Relaxed structures from a DFT study of a Mo vacancy near the interface of amorphous SiO2 on monolayer MoS2

They can include metastable forms and reference structures, such as a clean host or a free molecule. Learned potentials proposed many of the starting structures, and made any amorphous part.

A periodic cell (H8Mo15O86S32Si41, charge -4), relaxed in r2SCAN+rVV10:
182
Lattice="12.6898 0 0 0 10.9897 0 0 0 22.2049" pbc="T T T"
S 3.282 5.705 1.254
S 3.138 0.065 1.397
S 12.658 0.072 1.44
S 6.337 0.174 1.396
S 9.512 0.181 1.431
S 1.556 2.767 1.389
S 4.7 2.9 1.379
S 7.932 2.924 1.415
S 6.388 5.675 1.385
S 4.79 8.409 1.382
S 7.945 8.423 1.424
S 11.134 2.957 1.475
S 9.528 5.674 1.521
S 1.527 8.282 1.511
S 11.069 8.376 1.489
S 0.045 5.611 1.721
Mo 3.119 1.913 2.927
Mo 6.314 2.007 2.941
Mo 4.76 4.768 2.89
Mo 3.231 7.447 2.931
Mo 4.762 10.217 2.948
Mo 0.016 1.917 2.967
Mo 9.509 2.009 2.988
Mo 7.902 4.751 2.989
Mo 6.359 7.499 2.956
Mo 9.468 7.515 3.045
Mo 1.575 10.153 2.993
Mo 11.053 10.215 3.01
Mo 7.912 10.257 2.975
Mo 11.068 4.774 3.094
Mo 12.595 7.466 3.104
S 3.119 5.601 4.319
S 3.166 0.112 4.507
S 12.678 0.1 4.536
S 6.313 0.194 4.506
S 9.473 0.189 4.547
S 1.572 2.809 4.467
S 4.682 2.93 4.458
S 7.888 2.908 4.526
S 11.133 2.882 4.543
S 6.298 5.656 4.504
S 1.624 8.311 4.55
S 4.766 8.394 4.497
S 9.423 5.668 4.601
S 7.875 8.443 4.562
S 11.016 8.444 4.621
S 12.527 5.722 4.763
H 11.876 0.806 6.434
H 4.823 9.377 6.419
H 11.716 6.262 6.638
H 10.134 8.767 6.91
O 4.743 9.926 7.224
O 11.532 1.089 7.305
O 11.389 6.43 7.58
O 11.198 3.774 7.705
O 9.958 9.17 7.773
Si 12.003 2.424 8.03
O 0.946 2.662 7.971
O 7.351 9.767 8.013
Si 5.809 10.051 8.389
Si 11.135 5.172 8.518
Si 8.645 9.037 8.655
O 5.643 0.547 9.043
O 3.411 2.034 8.966
O 8.251 7.515 9.067
Si 1.842 2.235 9.241
O 9.658 5.269 9.232
O 6.927 5.327 9.523
O 11.697 2.148 9.645
O 5.77 3.102 9.573
O 5.471 8.991 9.59
Si 4.853 1.786 9.661
O 12.272 5.058 9.711
Si 8.351 6.072 9.732
O 1.23 0.814 9.82
O 8.971 9.769 10.079
Si 12.419 0.956 10.447
O 1.608 3.377 10.402
Si 5.851 4.491 10.376
O 4.396 5.183 10.405
O 1.93 5.967 10.481
O 11.463 10.641 10.452
Si 0.836 4.78 10.659
Si 4.754 8.922 11.004
Si 9.937 10.626 11
O 9.37 1.173 11.115
O 3.82 7.638 11.092
Si 3.36 6.118 11.197
O 4.651 1.623 11.274
O 3.777 10.187 11.275
O 8.411 6.073 11.369
O 0.006 1.343 12.014
O 6.196 4.336 11.978
O 10.845 5.96 11.957
Si 4.009 0.492 12.217
O 9.418 3.633 12.158
O 5.889 8.882 12.178
O 0.426 4.892 12.259
Si 9.426 5.267 12.307
O 7.275 2.084 12.448
Si 8.901 2.104 12.351
O 9.939 10.025 12.525
O 1.082 9.97 12.582
O 2.615 1.075 12.782
O 3.249 5.765 12.795
O 0.167 7.526 12.762
Si 1.086 0.574 12.926
Si 12.172 6.063 12.861
Si 6.375 3.236 13.146
O 5.009 0.013 13.41
Si 0.989 8.672 13.537
Si 6.091 9.793 13.502
O 7.575 10.391 13.605
O 9.407 1.314 13.701
O 4.972 2.75 13.82
O 2.479 8.089 13.843
Si 9.153 10.685 13.788
O 9.138 5.594 13.858
Si 3.025 6.59 14.171
O 7.239 3.768 14.427
O 11.694 5.934 14.406
O 0.627 0.79 14.453
O 5.865 8.894 14.811
O 4.46 6.668 14.936
O 0.299 9.199 14.927
Si 10.187 6.007 15.014
O 1.912 5.929 15.167
O 9.675 10.061 15.167
Si 4.397 2.781 15.347
O 3.158 3.782 15.421
O 9.656 7.453 15.5
Si 0.542 10.659 15.619
O 3.908 1.323 15.828
Si 5.163 7.84 15.807
Si 7.122 3.564 16.036
O 10.209 4.912 16.195
O 5.553 3.329 16.34
Si 2.168 4.744 16.257
Si 9.517 8.876 16.264
O 1.955 10.627 16.388
O 7.96 2.266 16.549
O 12.088 0.172 16.598
O 4.018 8.614 16.641
O 0.862 3.872 16.702
O 7.706 4.835 16.852
O 6.275 7.29 16.859
Si 2.987 0.714 17.015
O 8.092 9.095 17.02
O 10.739 8.931 17.285
Si 9.221 4.886 17.479
O 2.832 5.314 17.623
O 9.954 1.056 17.746
O 2.194 1.888 17.773
Si 6.986 8.309 17.948
Si 11.51 0.745 17.992
Si 8.752 2.096 17.97
O 3.904 10.885 18.045
Si 0.978 2.929 18.054
Si 4.138 9.284 18.126
O 9.421 3.538 18.34
O 9.565 6.21 18.283
O 12.32 2.1 18.36
O 0.265 8.394 18.516
O 5.709 9.127 18.552
Si 11.46 8.986 18.738
O 2.98 8.609 19.007
O 7.684 1.596 19.059
O 11.61 10.572 19.11
Si 2.409 5.181 19.227
O 7.792 7.754 19.216
O 1.378 3.904 19.266
Si 9.242 7.099 19.617
Si 1.515 8.105 19.556
O 1.595 6.496 19.671
O 10.454 8.193 19.733
H 7.833 1.666 20.006
O 3.74 4.97 20.083
O 9.09 6.09 20.81
O 1.076 8.904 20.852
H 3.735 5.175 21.043
H 9.3 6.108 21.775
H 1.311 8.675 21.788

A periodic cell (H8Mo15O86S32Si41, charge -4), relaxed in r2SCAN+rVV10:
182
Lattice="12.6898 0 0 0 10.9897 0 0 0 22.2049" pbc="T T T"
S 3.441 0.241 1.509
S 0.27 0.28 1.518
S 6.622 0.32 1.503
S 9.79 0.34 1.524
S 1.882 2.976 1.486
S 5.017 3.043 1.496
S 8.212 3.091 1.521
S 6.623 5.83 1.462
S 5.037 8.532 1.47
S 8.197 8.572 1.528
S 11.408 3.112 1.552
S 9.794 5.842 1.576
S 1.807 8.497 1.598
S 11.349 8.564 1.557
S 0.269 5.82 1.694
S 3.123 5.602 2.008
Mo 3.456 2.072 3.042
Mo 0.286 2.111 3.055
Mo 6.615 2.149 3.059
Mo 9.799 2.175 3.074
Mo 5.141 4.876 3.054
Mo 8.174 4.94 3.081
Mo 6.606 7.632 3.067
Mo 3.488 7.72 3.087
Mo 9.759 7.678 3.115
Mo 1.852 10.354 3.09
Mo 5.054 10.352 3.057
Mo 8.192 10.408 3.075
Mo 11.36 10.396 3.089
Mo 11.33 4.92 3.151
Mo 0.19 7.666 3.162
S 3.078 5.584 4.05
S 0.281 0.31 4.637
S 3.463 0.275 4.617
S 6.606 0.329 4.622
S 9.774 0.349 4.625
S 1.89 3.015 4.56
S 5.006 3.042 4.605
S 11.42 3.049 4.625
S 8.194 3.082 4.618
S 5.049 8.547 4.645
S 8.159 8.583 4.638
S 6.594 5.824 4.671
S 9.719 5.836 4.671
S 1.846 8.534 4.668
S 11.314 8.615 4.684
S 0.133 5.882 4.811
H 10.927 0.963 6.499
H 11.772 6.352 6.617
H 4.88 8.958 6.651
O 11.128 1.135 7.434
O 11.307 6.508 7.514
H 10.344 8.059 7.495
O 4.798 9.111 7.625
O 11.066 3.848 7.716
O 9.849 8.869 7.721
O 0.733 2.602 7.878
Si 11.788 2.451 8.035
O 7.394 9.826 8.049
Si 11.044 5.261 8.486
Si 5.839 9.965 8.467
O 5.406 0.538 8.591
Si 8.593 8.944 8.684
O 3.265 2.096 8.808
Si 1.702 2.27 9.124
O 8.005 7.497 9.15
O 9.577 5.383 9.2
Si 4.705 1.693 9.434
O 5.706 2.953 9.49
O 6.836 5.212 9.484
O 11.6 2.212 9.679
O 12.201 5.189 9.654
Si 8.207 6.034 9.745
O 1.142 0.869 9.796
O 5.774 9.392 10
O 9.007 9.653 10.098
O 1.5 3.45 10.255
Si 5.751 4.341 10.289
O 4.256 4.945 10.303
O 1.892 6.03 10.408
Si 12.345 1.017 10.454
O 11.435 10.669 10.466
Si 0.775 4.859 10.575
O 4.058 7.473 10.669
O 4.519 1.333 11.017
Si 3.375 6.076 11.026
Si 9.914 10.57 11.01
O 9.288 1.092 11.107
Si 4.772 8.828 11.093
O 8.28 5.969 11.38
O 3.597 9.909 11.404
O 6.091 4.222 11.894
O 10.73 5.856 11.942
O 12.644 1.405 12.016
Si 3.911 0.34 12.116
O 9.299 3.54 12.152
O 0.384 4.936 12.182
Si 8.785 2.009 12.335
Si 9.312 5.171 12.308
O 7.159 1.974 12.393
O 5.652 8.601 12.451
O 0.911 9.978 12.517
O 9.918 9.975 12.541
O 2.563 1.007 12.705
O 3.306 5.872 12.652
O 12.679 7.529 12.715
Si 12.066 6.033 12.822
Si 1.019 0.571 12.889
Si 6.27 3.142 13.072
O 4.987 10.983 13.294
Si 0.849 8.669 13.455
Si 5.971 9.722 13.578
O 7.499 10.214 13.56
O 9.26 1.227 13.7
O 4.856 2.664 13.717
O 2.355 8.102 13.714
Si 9.058 10.59 13.778
O 9.051 5.494 13.865
Si 2.966 6.63 14.04
O 0.615 0.773 14.434
O 7.126 3.683 14.353
O 11.607 5.873 14.375
O 1.829 5.883 14.95
O 4.347 6.752 14.894
O 0.206 9.176 14.872
Si 10.105 5.94 15.003
O 5.685 9.055 15.013
Si 4.273 2.707 15.238
O 9.567 9.992 15.174
O 3.046 3.723 15.269
O 9.557 7.387 15.469
Si 0.444 10.627 15.575
O 3.765 1.259 15.735
Si 5.006 7.863 15.872
Si 6.998 3.496 15.963
Si 2.039 4.704 16.054
O 5.421 3.263 16.241
O 10.129 4.88 16.216
Si 9.441 8.796 16.26
O 1.814 10.581 16.421
O 11.931 0.129 16.489
O 7.822 2.198 16.497
O 0.734 3.826 16.503
O 7.59 4.772 16.768
O 3.829 8.522 16.759
O 6.139 7.275 16.884
Si 2.87 0.691 16.964
O 8.036 9.01 17.054
O 10.706 8.827 17.238
O 2.673 5.311 17.418
Si 9.082 4.832 17.457
O 9.817 0.99 17.706
O 2.084 1.903 17.676
Si 11.384 0.694 17.898
Si 8.608 2.025 17.92
Si 0.828 2.917 17.881
Si 6.879 8.283 17.968
O 3.816 10.904 18
O 12.189 2.068 18.211
Si 4.027 9.305 18.179
O 9.262 3.47 18.302
O 9.379 6.142 18.303
O 5.616 9.148 18.549
O 0.191 8.317 18.585
Si 11.381 8.926 18.715
O 7.535 1.511 18.998
Si 2.313 5.112 19.018
O 11.534 10.529 19.022
O 1.168 3.942 19.073
O 2.883 8.731 19.147
O 7.65 7.715 19.254
O 1.706 6.464 19.619
Si 9.112 7.066 19.631
Si 1.455 8.064 19.618
O 3.682 4.658 19.726
O 10.328 8.166 19.687
H 7.7 1.531 19.945
H 3.697 4.426 20.662
O 9.001 6.113 20.873
O 0.92 8.699 20.962
H 9.334 6.164 21.803
H 1.31 8.625 21.873

A periodic cell (H8Mo15O86S32Si41, charge -3, net moment 1 μB), relaxed in r2SCAN+rVV10:
182
Lattice="12.6898 0 0 0 10.9897 0 0 0 22.2049" pbc="T T T"
S 1.047 1.544 1.323
S 4.262 1.574 1.339
S 2.641 4.231 1.268
S 12.148 4.337 1.329
S 2.695 9.812 1.342
S 12.166 9.824 1.329
S 10.568 1.616 1.359
S 7.419 1.657 1.376
S 5.791 4.416 1.407
S 8.978 4.371 1.421
S 7.438 7.136 1.412
S 10.593 7.11 1.357
S 5.877 9.874 1.382
S 9.025 9.864 1.388
S 4.293 7.137 1.458
S 1.43 6.87 1.929
Mo 2.661 0.663 2.884
Mo 5.858 0.712 2.923
Mo 8.996 0.714 2.928
Mo 12.156 0.653 2.896
Mo 1.028 3.375 2.858
Mo 4.193 3.393 2.886
Mo 10.583 3.446 2.926
Mo 12.089 6.127 2.922
Mo 10.62 8.927 2.934
Mo 1.065 9.027 2.919
Mo 4.29 8.994 2.946
Mo 7.392 3.471 2.955
Mo 9.021 6.222 2.962
Mo 5.862 6.264 2.974
Mo 7.453 8.966 2.954
S 1.421 6.905 3.967
S 1.06 1.576 4.43
S 10.593 1.612 4.441
S 2.624 4.296 4.37
S 4.227 1.592 4.454
S 7.413 1.64 4.497
S 12.2 4.316 4.468
S 5.745 4.383 4.471
S 8.997 4.372 4.505
S 7.455 7.143 4.53
S 10.624 7.108 4.524
S 12.185 9.845 4.507
S 2.672 9.866 4.477
S 5.872 9.906 4.495
S 9.041 9.87 4.497
S 4.327 7.208 4.557
H 10.882 0.883 6.376
H 4.551 8.347 6.513
H 9.363 8.721 6.698
O 11.025 0.808 7.342
O 4.376 8.814 7.363
H 10.515 6.806 7.625
O 9.422 8.268 7.557
O 10.875 3.479 7.781
O 6.996 9.218 7.939
O 0.545 2.259 8.01
O 11.135 6.171 8.021
Si 11.599 2.082 8.116
Si 5.443 9.447 8.35
O 5.133 0.033 8.632
Si 8.234 8.457 8.635
Si 10.772 4.792 8.726
O 3.025 1.621 8.904
O 7.849 7.007 9.246
Si 1.473 1.807 9.252
O 9.256 4.773 9.345
Si 4.48 1.213 9.488
O 5.467 2.489 9.51
O 6.529 4.803 9.588
O 11.336 1.731 9.715
O 0.869 0.376 9.81
O 5.361 8.736 9.818
O 11.907 4.568 9.882
Si 7.939 5.542 9.877
O 8.718 9.303 9.929
Si 5.468 3.862 10.35
O 3.963 4.441 10.388
O 11.139 10.192 10.44
Si 12.076 0.518 10.476
O 1.262 2.901 10.461
O 1.59 5.488 10.564
Si 0.507 4.298 10.78
O 3.72 6.965 10.827
Si 9.605 10.123 10.956
O 8.998 0.646 11.115
O 4.334 0.866 11.075
Si 4.483 8.333 11.076
Si 3.082 5.545 11.157
O 3.36 9.461 11.392
O 8.021 5.494 11.509
O 5.827 3.72 11.94
O 12.365 0.867 12.046
O 10.481 5.387 12.086
Si 3.667 10.862 12.143
O 9.06 3.064 12.238
Si 8.548 1.532 12.393
O 0.118 4.394 12.381
Si 9.063 4.69 12.432
O 5.481 8.206 12.364
O 9.57 9.45 12.449
O 6.926 1.501 12.515
O 0.671 9.463 12.572
O 2.299 0.53 12.688
O 3.039 5.324 12.781
Si 0.769 0.064 12.916
O 12.446 7.008 12.851
Si 11.813 5.525 12.984
Si 6.005 2.673 13.144
O 4.713 10.503 13.339
Si 0.624 8.173 13.538
Si 5.731 9.261 13.57
O 7.251 9.77 13.631
O 9.082 0.704 13.706
O 4.59 2.181 13.776
O 2.139 7.615 13.775
Si 8.831 10.075 13.761
O 8.805 4.981 13.994
Si 2.715 6.137 14.142
O 6.816 3.292 14.413
O 0.399 0.287 14.466
O 11.352 5.364 14.533
O 12.678 8.701 14.949
O 4.103 6.254 14.985
O 5.428 8.546 14.974
Si 9.847 5.413 15.149
O 1.573 5.457 15.094
O 9.415 9.432 15.111
Si 3.986 2.262 15.286
O 2.741 3.26 15.283
O 9.305 6.859 15.618
Si 0.21 10.165 15.627
O 3.483 0.821 15.804
Si 4.767 7.408 15.902
Si 6.69 3.082 16.018
Si 1.786 4.231 16.146
O 5.112 2.851 16.296
Si 9.259 8.328 16.288
O 9.847 4.357 16.366
O 7.498 1.753 16.494
O 1.564 10.121 16.498
O 11.695 10.681 16.525
O 0.453 3.394 16.577
O 3.614 8.107 16.796
O 7.298 4.328 16.86
O 5.924 6.869 16.914
Si 2.588 0.263 17.035
O 7.846 8.624 17.057
O 10.528 8.371 17.272
O 2.482 4.737 17.523
O 9.522 0.533 17.606
Si 8.774 4.319 17.588
O 1.769 1.45 17.747
Si 11.08 0.277 17.897
Si 8.276 1.503 17.914
Si 0.522 2.481 17.949
Si 6.67 7.902 17.951
O 3.559 10.498 18.07
O 11.86 1.655 18.242
Si 3.817 8.902 18.205
O 8.872 2.935 18.409
O 9.114 5.593 18.48
O 5.433 8.821 18.52
O 12.659 8.004 18.833
Si 11.129 8.532 18.781
H 6.707 0.2 18.943
O 7.303 0.942 19.058
Si 2.046 4.624 19.116
O 11.196 10.143 19.058
O 0.862 3.488 19.155
O 7.412 7.335 19.248
O 2.712 8.297 19.206
O 1.42 6.027 19.574
Si 8.837 6.66 19.677
Si 1.303 7.625 19.723
O 10.065 7.742 19.709
O 3.333 4.197 19.966
H 3.251 4.12 20.936
O 8.697 5.84 21.019
O 1.012 8.082 21.224
H 8.364 6.243 21.841
H 1.631 8.589 21.772

A periodic cell (H8Mo15O86S32Si41, charge -2), relaxed in r2SCAN+rVV10:
182
Lattice="12.6898 0 0 0 10.9897 0 0 0 22.2049" pbc="T T T"
S 2.171 2.594 1.547
S 10.049 0.036 1.578
S 5.321 2.699 1.55
S 8.498 2.763 1.588
S 11.722 2.821 1.624
S 6.847 5.467 1.571
S 10.021 5.514 1.622
S 2.077 8.214 1.618
S 5.262 8.184 1.568
S 8.43 8.237 1.599
S 11.59 8.262 1.612
S 0.531 10.945 1.582
S 3.731 10.911 1.577
S 6.885 10.975 1.571
S 0.467 5.554 1.71
S 3.313 5.237 2.151
Mo 0.636 1.777 3.122
Mo 3.779 1.753 3.114
Mo 6.903 1.814 3.131
Mo 10.088 1.866 3.135
Mo 5.352 4.473 3.143
Mo 6.838 7.286 3.14
Mo 5.317 10.02 3.131
Mo 8.455 10.086 3.135
Mo 11.605 10.092 3.144
Mo 8.438 4.589 3.154
Mo 11.613 4.689 3.192
Mo 10.005 7.345 3.169
Mo 0.479 7.401 3.206
Mo 3.663 7.394 3.166
Mo 2.118 10.042 3.151
S 3.318 5.257 4.192
S 2.169 2.643 4.634
S 10.037 0.038 4.684
S 5.313 2.687 4.709
S 8.49 2.747 4.693
S 11.732 2.788 4.664
S 6.836 5.47 4.724
S 9.973 5.523 4.728
S 5.281 8.2 4.707
S 8.407 8.251 4.692
S 11.565 8.307 4.728
S 3.741 10.942 4.684
S 0.533 10.97 4.697
S 6.88 10.98 4.691
S 0.374 5.619 4.824
S 2.095 8.255 4.752
H 10.979 1.011 6.532
H 4.881 8.927 6.706
H 11.738 6.462 6.828
O 11.103 1.22 7.466
O 11.195 6.599 7.63
H 10.283 8.169 7.564
O 9.731 8.969 7.629
O 4.663 9.286 7.582
O 11.015 3.941 7.697
O 0.686 2.716 7.893
O 7.28 9.853 7.978
Si 11.745 2.552 8.068
Si 5.751 10.062 8.462
O 5.354 0.641 8.587
Si 10.953 5.299 8.57
Si 8.511 9.043 8.656
O 3.195 2.174 8.801
Si 1.643 2.363 9.157
O 9.482 5.409 9.239
O 8.006 7.583 9.159
Si 4.648 1.805 9.428
O 5.623 3.085 9.423
O 6.753 5.348 9.474
O 11.535 2.33 9.694
O 12.117 5.219 9.704
O 1.057 0.962 9.794
Si 8.135 6.124 9.788
O 5.702 9.463 9.973
O 8.915 9.816 10.022
Si 5.652 4.464 10.247
O 4.163 5.082 10.228
O 1.444 3.531 10.293
O 1.789 6.12 10.414
O 11.344 10.783 10.441
Si 12.267 1.117 10.468
Si 0.704 4.931 10.632
O 3.934 7.607 10.631
O 4.482 1.471 11.011
Si 3.288 6.193 10.994
Si 9.818 10.699 10.977
O 9.198 1.219 11.082
Si 4.675 8.941 11.075
O 3.53 10.058 11.35
O 8.206 6.061 11.416
O 5.97 4.332 11.844
O 12.56 1.508 12.023
O 10.662 5.964 11.979
Si 3.844 0.472 12.096
O 9.239 3.646 12.157
O 0.31 5.024 12.229
Si 8.706 2.124 12.328
Si 9.249 5.269 12.348
O 7.081 2.108 12.391
O 5.548 8.71 12.433
O 0.838 10.089 12.5
O 9.806 10.071 12.487
O 3.265 5.98 12.617
O 2.488 1.137 12.662
O 12.614 7.624 12.727
Si 0.956 0.68 12.88
Si 11.997 6.135 12.867
Si 6.168 3.275 13.038
O 4.902 0.106 13.279
Si 0.793 8.777 13.436
O 7.41 10.313 13.544
Si 5.88 9.83 13.559
O 9.182 1.32 13.676
O 4.765 2.771 13.685
O 2.311 8.225 13.659
Si 8.971 10.686 13.74
O 8.996 5.563 13.91
Si 2.896 6.746 13.993
O 6.993 3.888 14.303
O 0.582 0.879 14.431
O 11.535 5.985 14.422
O 1.723 6.006 14.863
O 4.25 6.859 14.891
O 0.169 9.275 14.864
O 5.587 9.17 14.995
Si 10.032 6.034 15.053
O 9.512 10.08 15.12
Si 4.176 2.841 15.2
O 2.934 3.84 15.202
O 9.452 7.475 15.499
Si 0.395 10.726 15.562
O 3.678 1.397 15.721
Si 6.886 3.666 15.908
Si 4.905 7.983 15.851
Si 1.92 4.826 15.965
O 5.312 3.425 16.204
Si 9.366 8.914 16.227
O 10.057 5.011 16.301
O 7.708 2.337 16.372
O 0.618 3.951 16.426
O 1.752 10.689 16.43
O 11.872 0.224 16.464
O 7.499 4.907 16.757
O 3.74 8.657 16.75
Si 2.778 0.838 16.945
O 6.043 7.411 16.872
O 7.958 9.166 17.016
O 10.63 8.94 17.211
O 2.549 5.456 17.324
O 9.707 1.093 17.546
Si 8.965 4.906 17.5
O 1.963 2.039 17.644
Si 11.266 0.834 17.824
Si 8.467 2.083 17.798
Si 0.701 3.055 17.808
Si 6.794 8.438 17.912
O 3.741 0.083 17.992
O 12.055 2.218 18.143
Si 3.95 9.47 18.145
O 9.077 3.507 18.296
O 9.262 6.138 18.467
O 5.556 9.347 18.498
O 0.108 8.522 18.629
H 6.811 0.853 18.743
Si 11.279 9.094 18.688
O 7.46 1.535 18.927
Si 2.201 5.248 18.912
O 1.043 4.094 18.998
O 11.386 10.699 18.991
O 2.824 8.898 19.146
O 7.558 7.879 19.208
O 1.635 6.607 19.546
O 3.576 4.774 19.61
Si 9.001 7.235 19.632
Si 1.401 8.207 19.589
O 10.232 8.315 19.656
H 3.568 4.463 20.519
O 8.878 6.47 21.023
O 0.93 8.763 21.009
H 1.428 8.613 21.832
H 8.836 6.957 21.858

A periodic cell (H8Mo15O86S32Si41, charge -2), relaxed in r2SCAN+rVV10:
182
Lattice="12.6898 0 0 0 10.9897 0 0 0 22.2049" pbc="T T T"
S 0.417 0.081 1.525
S 3.561 0.076 1.506
S 6.761 0.091 1.518
S 9.931 0.094 1.538
S 5.199 2.832 1.48
S 8.349 2.843 1.516
S 11.496 2.864 1.533
S 3.715 5.627 1.454
S 6.798 5.598 1.494
S 5.205 8.355 1.495
S 8.353 8.359 1.516
S 9.925 5.602 1.566
S 1.979 8.249 1.615
S 11.484 8.347 1.554
S 0.348 5.61 1.663
S 2.001 3.248 2.066
Mo 5.235 4.652 3.037
Mo 0.307 1.88 3.095
Mo 3.69 1.886 3.065
Mo 6.763 1.927 3.067
Mo 9.918 1.933 3.084
Mo 8.331 4.684 3.078
Mo 11.443 4.662 3.144
Mo 0.301 7.384 3.144
Mo 3.683 7.364 3.058
Mo 6.78 7.43 3.057
Mo 9.897 7.448 3.11
Mo 1.997 10.159 3.098
Mo 5.166 10.169 3.065
Mo 8.333 10.17 3.084
Mo 11.515 10.168 3.099
S 1.991 3.246 4.108
S 3.583 0.092 4.646
S 6.743 0.1 4.627
S 9.913 0.098 4.632
S 8.33 2.842 4.636
S 5.194 2.852 4.633
S 3.655 5.6 4.551
S 6.763 5.596 4.621
S 2.017 8.256 4.619
S 5.205 8.343 4.604
S 8.311 8.351 4.649
S 0.426 0.083 4.67
S 11.486 2.832 4.666
S 9.853 5.604 4.665
S 11.457 8.376 4.68
S 0.233 5.655 4.773
H 10.935 0.995 6.521
H 4.857 8.945 6.675
H 11.707 6.397 6.774
O 11.117 1.177 7.451
H 10.281 8.134 7.549
O 4.649 9.318 7.546
O 11.199 6.552 7.599
O 9.732 8.936 7.615
O 11.037 3.896 7.695
O 0.708 2.654 7.87
O 7.279 9.81 7.971
Si 11.762 2.504 8.062
Si 5.752 10.03 8.461
O 5.382 0.611 8.636
Si 10.969 5.264 8.556
Si 8.519 9.015 8.652
O 3.217 2.135 8.795
Si 1.661 2.316 9.146
O 9.5 5.372 9.233
O 8.032 7.552 9.165
Si 4.662 1.78 9.455
O 5.641 3.057 9.452
O 6.773 5.317 9.485
O 11.564 2.28 9.686
O 12.14 5.193 9.684
O 1.081 0.914 9.786
Si 8.159 6.091 9.789
O 5.694 9.386 9.951
O 8.925 9.806 10.008
O 1.455 3.491 10.27
Si 5.681 4.437 10.275
O 4.192 5.053 10.265
O 1.813 6.076 10.411
O 11.362 10.738 10.449
Si 12.292 1.067 10.467
Si 0.723 4.893 10.616
O 3.934 7.574 10.703
O 4.468 1.467 11.039
Si 3.299 6.148 11.029
Si 9.831 10.668 10.98
O 9.233 1.197 11.091
Si 4.694 8.912 11.098
O 8.235 6.032 11.415
O 3.56 10.041 11.369
O 6.017 4.309 11.87
O 12.589 1.465 12.017
O 10.691 5.938 11.964
Si 3.859 0.452 12.127
O 9.274 3.621 12.174
O 0.329 4.977 12.212
Si 8.743 2.096 12.341
Si 9.28 5.247 12.348
O 7.118 2.08 12.403
O 5.593 8.707 12.44
O 0.874 10.046 12.517
O 9.801 10.033 12.487
O 3.246 5.907 12.647
O 2.502 1.098 12.715
O 12.656 7.584 12.712
Si 12.029 6.098 12.849
Si 0.964 0.638 12.9
Si 6.221 3.252 13.065
O 4.93 0.094 13.297
Si 0.824 8.729 13.448
Si 5.899 9.814 13.588
O 7.431 10.293 13.602
O 9.22 1.289 13.687
O 4.819 2.764 13.722
O 2.334 8.165 13.686
Si 8.998 10.656 13.761
O 9.033 5.565 13.906
Si 2.92 6.686 14.027
O 7.069 3.845 14.326
O 0.535 0.834 14.437
O 11.581 5.95 14.404
O 1.776 5.957 14.945
O 4.3 6.8 14.881
O 0.19 9.222 14.874
Si 10.085 6.01 15.046
O 5.571 9.143 15.01
O 9.564 10.049 15.132
Si 4.25 2.823 15.245
O 2.969 3.772 15.259
O 9.527 7.448 15.521
Si 0.46 10.668 15.571
O 3.825 1.362 15.776
Si 6.954 3.661 15.936
Si 4.936 7.922 15.858
Si 1.991 4.777 16.044
O 5.375 3.456 16.232
Si 9.391 8.888 16.246
O 10.12 4.957 16.27
O 1.89 10.626 16.308
O 7.749 2.332 16.44
O 0.688 3.918 16.531
O 12.028 0.142 16.588
O 7.575 4.907 16.769
O 6.095 7.353 16.85
O 3.76 8.544 16.779
Si 2.873 0.754 16.934
O 7.967 9.124 17.002
O 10.617 8.941 17.271
O 2.661 5.379 17.399
O 9.831 1.117 17.494
Si 9.052 4.896 17.489
O 2.023 1.929 17.638
Si 8.58 2.064 17.82
Si 11.355 0.8 17.889
Si 0.811 2.983 17.883
Si 6.827 8.374 17.913
O 3.773 10.961 18.011
O 12.154 2.17 18.245
Si 3.977 9.36 18.173
O 9.146 3.512 18.318
O 9.392 6.143 18.421
O 5.566 9.21 18.542
O 0.126 8.53 18.62
Si 11.29 9.073 18.735
O 7.709 1.306 18.942
Si 2.285 5.228 18.991
O 1.232 3.976 19.086
O 11.37 10.675 19.072
O 7.617 7.793 19.185
O 2.839 8.803 19.172
H 7.005 1.746 19.421
O 1.554 6.55 19.536
Si 9.057 7.178 19.632
Si 1.391 8.159 19.593
O 10.292 8.25 19.722
O 3.658 4.936 19.783
H 3.723 5.146 20.723
O 8.792 6.423 21.005
O 0.913 8.719 21.009
H 9.444 6.239 21.698
H 1.392 8.545 21.841
